Within HSE06, Sn2Pd2Nd in I4/mmm (-3% strain along the [100] axis, no transverse cell relaxation) (remark: doubtful) is found to have a N(E) within ~0.2 eV of EF of 0.431 states/eV per atom and a spin polarization ratio near the Fermi energy of -5.33 %. Within r2SCAN+rVV10, GaCuSTe in R3m (remark: doubtful: it includes the strain energy of another functional's geometry) is found to have an E_form of -0.3 eV atom⁻¹.